{"formula": "baddeleyite (ZrO2)", "case": "substitutional Cl impurity at the O site, charge +2, spin 1/2, on the O site with 3 Zr at a mean 2.09 Å, about C1 symmetry, nucleus: Zr with 7 O at 2.05 to 2.31 Å, 2.15 Å from the atom with the most spin", "xc": "HSE06", "remark": "this charge is never the stable one; the isotropic part lacks core polarization", "axial ⁹¹Zr hyperfine coupling b (A∥ = a + 2b) [MHz]": 0.57}
{"formula": "silicon–carbon bond cleavage by the F⁻ ion in water for SiC or SiCO modeled as the cluster Si(OH)3-CH2SiH3", "case": "3 extra explicit H2O, [etchant] = 1 M, associative pathway", "xc": "DLPNO-CCSD(T)/CBS//B3LYP-D4 plus ωB97M-V/SMD solvation", "remark": "this method missed its lab check; the change with temperature is unreliable", "log10 of the Eyring rate per bond in s⁻¹ (80 °C, 1 mol/L of etchant)": -9.1}
{"formula": "4H-SiC/SiO2 heterostructure formed on the polar faces", "case": "Si atom (bonded to 4 O at 1.57 to 1.76 Å; 2.6 Å from the defect's centre; 5.4 Å into the amorphous SiO2 from the interface at the C face (000-1) of 4H-SiC) at an O vacancy (charge +2; 3.8 Å into the amorphous SiO2 from the interface at the C face (000-1) of 4H-SiC) in a stack", "xc": "r²SCAN ΔSCF on HSE06 geometries", "remark": "atoms' shifts narrowly missed their lab check; one small model of the interface; atoms move off their sites; the frozen core made Si's shifts 12% too large in test molecules", "core-level Si 2p binding-energy shift (relative to the same atom without the defect) [eV]": 1.91}
{"formula": "clean TiN(100) surface", "case": "C atom (bonded to 3 H and C) of intact adsorbed acetic acid, coverage = 0.86/nm2", "xc": "r²SCAN+rVV10", "bond length C-H [Å]": 1.09, "bond length C-C [Å]": 1.49, "height above the adsorbate-free surface's top heavy atom [Å]": 4.4}
{"formula": "dissociative electron attachment to gas-phase WCl2Br yielding Br⁻ and WCl2", "xc": "B2GP-PLYP-D3(BJ)//ωB97X-D3(BJ)", "remark": "not checked against measurements; a ground state's spin is unsure", "thermochemical threshold energy at 0 K [eV]": 0.69}
{"formula": "Zr–Tl pair (neutral atoms, isolated)", "case": "lowest state found, referenced to the free atoms", "xc": "scalar-relativistic ωB97M-V", "remark": "not checked against measurements; lacks spin-orbit coupling, which matters here", "interaction energy (1.8 Å apart) [eV]": 11.83, "interaction energy (2 Å apart) [eV]": 4.955, "interaction energy (2.2 Å apart) [eV]": 1.762, "interaction energy (2.4 Å apart) [eV]": 0.073, "interaction energy (2.6 Å apart) [eV]": -0.740}
{"formula": "Al1 Ni1", "sg": "#221", "case": "Mo substituting for Ni at the (110) antiphase boundary, fault vector 1/2[1-11], slid laterally off the ideal configuration", "xc": "RPBE on r²SCAN geometries", "remark": "not checked against measurements", "segregation energy (on the site nearest the fault plane, negative if bound) [eV]": -0.009}
{"formula": "Ta at the coincidence interface of Cu(111) with N-terminated WC-type TaN(0001)", "case": "substituting for Cu 0.3 Å from the interface plane, one solute atom per 0.66 nm², matched at 4:3 surface cells, rotated by 30°, TaN strained by -0.6% and -0.6%", "xc": "r2SCAN", "remark": "not checked against measurements; an idealized interface, with no sites tried inside the TaN; the two sides sheared, so it depends on the coverage", "segregation energy from a substitutional site in bulk Cu (negative if bound) [eV]": -3.03}
{"formula": "Be1 Pd2", "sg": "#139", "case": "relaxed using the r2SCAN functional", "xc": "PBEsol + Boltzmann transport with a constant relaxation time", "remark": "the same calculation in r2SCAN missed its lab check on Hall coefficients for a constant mean free path; a component's sign depends on the scattering that is assumed", "ordinary weak-field Hall coefficient at 295 K (negative if electron-like) (field along a) [×10⁻¹⁰ m³/C]": -0.676, "ordinary weak-field Hall coefficient at 295 K (negative if electron-like) (field along c) [×10⁻¹⁰ m³/C]": 0.048, "ordinary weak-field Hall coefficient at 295 K (negative if electron-like) (averaged over directions) [×10⁻¹⁰ m³/C]": -0.435}
{"formula": "amorphous indium-zinc oxide (2:1 In:Zn)", "case": "Zn atom (bonded to 4 O at 1.90 to 2.12 Å), sample 2, generated by quenching, no defect introduced", "xc": "LAK on r²SCAN geometries", "remark": "such values missed their lab check; a learned potential made the glass", "quadrupole coupling C_Q of ⁶⁷Zn [MHz]": 21.4}
{"formula": "Al1 N2 Ti1", "sg": "#141", "case": "F at a vacancy trap on the N sublattice, F next to 3 Al and 3 Ti, including the vacancy's formation, F taken from HF with release of H2, removed N referred to the pure element", "xc": "r²SCAN+rVV10 on rescaled r²SCAN geometries", "remark": "not checked against measurements", "solution energy (without zero-point energy) [eV]": 3.09, "solution energy (with zero-point energy from r2SCAN) [eV]": 3.03}
{"formula": "amorphous-SiO2/β-Ga2O3(010) stack", "case": "Si atom (bonded to 4 O at 1.60 to 1.63 Å; 5.1 Å into the amorphous SiO2 from the interface) in a stack", "xc": "HSE06", "remark": "one small model of the interface", "intrinsic-atomic-orbital (IAO) charge of Si (ground state) [e]": 1.86}
{"formula": "clean Pt(111)", "case": "reaction C5H14NSi* + H2O → SiMe3(NMe2) + OH* at a full inhibitor layer of (dimethylamino)trimethylsilane (bound by SiMe3(NMe2) → SiC5H14N* + ½ H2; 1.8 per nm²), 1.67 nm² periodic slab, gas held at 10 Pa", "xc": "transition-state theory on r²SCAN+rVV10", "remark": "this method missed its lab check on layers' densities and losses", "log10 of the rate constant of desorption of the gaseous product in s⁻¹ (250 °C)": 7.6, "log10 of the reaction probability per collision (250 °C)": -13.6}
{"formula": "wurtzite AlN", "sg": "#186", "case": "O interstitial defect, in the lowest-energy configuration along its migration path", "xc": "HSE06", "remark": "not checked against measurements", "relaxation volume (charge 0) [Å³]": 9.3}
{"formula": "antiparallel PtS2 bilayer undergoing an interlayer translation from the AbC AcB to the AbC BaC registry", "case": "strain: +4% biaxial, stacking order: bottom → top, anions: uppercase", "xc": "LDA", "remark": "not checked against measurements", "2D elastic constant C11 of one layer [N/m]": 80.7, "2D elastic constant C12 of one layer [N/m]": 12.8}
{"formula": "Rh", "sg": "#225", "case": "shear plane (111), shear direction [11-2], constant isotropic confining pressure 8 GPa, all other stresses relaxed, stress and strain zeroed after pressurization", "xc": "r2SCAN", "volume change (at 1.4% shear strain) [%]": 0.0, "volume change (at 3.5% shear strain) [%]": 0.1, "volume change (at 7% shear strain) [%]": 0.2, "volume change (at 10.5% shear strain) [%]": 0.5, "volume change (at 12.2% shear strain) [%]": 0.6, "volume change (at 14% shear strain) [%]": 0.8}
{"formula": "gas-phase reaction WO2I2 → WO2I + I", "xc": "CCSD(T)//PBE0-D3(BJ)", "bond dissociation enthalpy at 298 K [kJ/mol]": 310.8}
{"formula": "CuPd", "sg": "Pm-3m", "case": "slip by 1/2[11-1] on (112)", "xc": "r2SCAN", "slip vector length [Å]": 2.581}
{"formula": "Cu2O(100) with 5.6 bridging OH/nm² (model of native copper oxide)", "case": "reaction O-H* + Ru(chd)(CO)3 → O-Ru(CO)3(chd·H)* (Ru(chd)(CO)3 = tricarbonyl(1,3-cyclohexadiene)ruthenium), 1.43 nm² periodic slab, gas held at 10 Pa", "xc": "transition-state theory on optB88-vdW//r²SCAN+rVV10", "remark": "r2SCAN+rVV10 missed its lab check on sticking probabilities; a lower path may exist; the product can fall back, so it assumes a further step that takes 1 s; with estimated vibrations", "log10 of the net rate per site in s⁻¹, ignoring competing reactions (150 °C)": -13.4, "log10 of the net rate per site in s⁻¹, ignoring competing reactions (250 °C)": -13.7, "log10 of the net rate per site in s⁻¹, ignoring competing reactions (350 °C)": -13.9, "log10 of the net rate per site in s⁻¹, ignoring competing reactions (450 °C)": -14.0}
{"formula": "the reaction SiF* → F* + Si* on Si-terminated CoSi2(111)", "xc": "harmonic transition-state theory on rev-vdW-DF2", "remark": "this method missed its lab check on barriers; the saddle has no imaginary mode on a rigid slab", "log10 of the forward rate constant in s⁻¹ (200 °C)": 3.6, "log10 of the forward rate constant in s⁻¹ (300 °C)": 5.3, "log10 of the forward rate constant in s⁻¹ (400 °C)": 6.4, "log10 of the backward rate constant in s⁻¹ (300 °C, per site at unit coverages)": 7.8}
{"formula": "Ge–Si bond oxidation in GeH(GeH3)2-SiH3 (SiGe model cluster) by aqueous HO2⁻", "case": "stepwise oxidation mechanism, 3 additional explicit waters, etchant concentration 1 mol/L", "xc": "r²SCAN-D4/SMD//B3LYP-D4", "remark": "this method missed its lab check; the change with temperature is unreliable; ωB97M-V's barriers for Ge and SiGe are far above those from measured etch rates", "log10 of the Eyring rate per bond in s⁻¹ (80 °C, 1 mol/L of etchant)": 6.3}
{"formula": "Ga1 In1 O4 Zn1", "sg": "#10", "case": "substitutional Mg impurity at the Zn site adjacent to a substitutional Sn impurity at the Ga site, Ga and Zn ordered in rows, charge +1, atom: Sn with 5 O at 1.97 to 2.12 Å, part of the defect", "xc": "r²SCAN ΔSCF", "remark": "such values missed their lab check, which had only other elements", "core-level Sn 3d binding-energy shift (relative to Sn on Ga's site at charge +1) [eV]": 0.00, "initial-state part of the Sn 3d shift (relative to Sn on Ga's site at charge +1) [eV]": -0.01, "final-state (screening) part of the Sn 3d shift (relative to Sn on Ga's site at charge +1) [eV]": 0.01}
{"formula": "surface reaction CH2_ads → CH_ads + H_ads on single-crystal Mo(321)", "xc": "optB88-vdW//rev-vdW-DF2", "remark": "the same calculation in rev-vdW-DF2 missed its lab check", "activation barrier from the adsorbed reactant [eV]": 0.41}
{"formula": "porous methylated silica glass (SiCOH) containing two CH3 groups per three Si (modeled by Si27C18O45H54)", "case": "reaction Si-CH3 + H2O → Si-OH + CH4 of one molecule with one Si-CH3 bond, TS structure, single representative site, starting from Si-C length 1.84 Å, attacked Si coordination 3 O + 1 C, leaving C coordination 3 H + 1 Si, angles at C of 110, 111 and 111 deg to the bond", "xc": "r²SCAN+rVV10", "remark": "the glass is a bond-switching model", "imaginary wavenumber with the rest of the glass held still [cm-1]": 1043, "distance from the attacked Si to the leaving C [Å]": 2.17, "distance from the attacked Si to the molecule's O [Å]": 1.87, "distance from the molecule's O to the transferred H [Å]": 1.27, "distance from the leaving C to the transferred H [Å]": 1.32}
{"formula": "β-Si3N4(10-10) surface without terminating groups", "case": "etch step *NH + HBr(g) → Br (on 1 Si) + *NH-H (HBr splitting its H-Br bond; once the site has reacted with 1 HBr), computational cell spanning 1.32 nm² in the surface plane", "xc": "rev-vdW-DF2//r²SCAN+rVV10", "remark": "not checked against measurements; a barrierless path may exist; other bonds change too", "reverse barrier [eV]": 3.39}
{"formula": "amorphous indium-gallium oxide (1:1 In:Ga)", "case": "In atom (bonded to 5 O at 2.10 to 2.15 Å), sample 2, generated by quenching, no defect introduced", "xc": "r2SCAN", "remark": "such values missed their lab check, which had only other elements; a learned potential made the glass", "quadrupole coupling C_Q of ¹¹⁵In [MHz]": -154, "field-gradient asymmetry η": 0.05}
{"formula": "BuPO3H2 adsorbed on Si(100)-(2×1), with one OH and one H on each dimer, and every OH on the same side of the row", "case": "coverage 0.42 per nm², intact", "xc": "RPBE-D3//r²SCAN+rVV10", "remark": "not checked against measurements", "adsorption energy (negative if bound) [eV]": -0.99}
{"formula": "cubic InP", "sg": "#216", "case": "substitutional vanadium impurity at the In site, neutral defect with 2 unpaired electrons, concentration 1 × 10²⁰ cm⁻³", "xc": "HSE06 (partly with r²SCAN force constants) + T-matrix and Boltzmann transport", "remark": "the same calculation in r2SCAN missed its lab check; leaves out scattering by the defect's spin or reorientation", "lattice thermal conductivity at 200 K [W/(m K)]": 52.0, "lattice thermal conductivity at 400 K [W/(m K)]": 28.9, "lattice thermal conductivity at 600 K [W/(m K)]": 19.6}
{"formula": "W(110) with 0.9 Cl per nm² on its terrace", "case": "etch step *W + *Cl → WCl(g) (the W is an adatom, and takes Cl from the terrace), 1.13 nm² cell", "xc": "r²SCAN+rVV10", "W-Cl distance at the transition state (a bond that the reaction forms) [Å]": 2.88, "W-Cl distance at the transition state (a bond that the reaction breaks, shorter of two) [Å]": 3.59, "W-Cl distance at the transition state (a bond that the reaction breaks, longer of two) [Å]": 4.47, "lower bound on the transition state's imaginary frequency [cm-1]": 122}
{"formula": "H2S on hydroxyl-covered rutile SnO2 (110) with μ1-OH and bridging OH densities of 4.7 and 4.7 nm⁻², respectively", "case": "undissociated, 0.78 molecules/nm²", "xc": "r²SCAN+rVV10", "shortest hydrogen bond (S-H···O, from the adsorbate's H to the acceptor) [Å]": 2.07, "largest change in S-H bond length on adsorption [Å]": 0.014}
{"formula": "monoclinic P21/c Hf0.5Zr0.5O2 with 6.25% cation-site Al doping and 1.56% of O sites vacant for charge compensation", "case": "in-plane cell vectors of the polar phase's (001) plane scaled by +3% biaxial strain, own orientation of lowest energy, one special quasi-random Hf15Zr15Al2O63 cell", "xc": "r²SCAN+rVV10", "volume per cation site [Å³]": 34.97, "mean in-plane stress (positive if tensile) [GPa]": 4.1}
{"formula": "the reaction cyclo[CCHCHCHCHCH]* + O* → cyclo[CCCHCHCHCH]* + OH* on Ru(10-11)", "xc": "harmonic transition-state theory on r²SCAN+rVV10//rev-vdW-DF2", "remark": "the same calculation in rev-vdW-DF2 missed its lab check on barriers", "log10 of the forward rate constant in s⁻¹ (200 °C, per site at unit coverages)": -2.6, "log10 of the forward rate constant in s⁻¹ (300 °C, per site at unit coverages)": 0.2, "log10 of the forward rate constant in s⁻¹ (400 °C, per site at unit coverages)": 2.2, "log10 of the backward rate constant in s⁻¹ (300 °C, per site at unit coverages)": 2.8}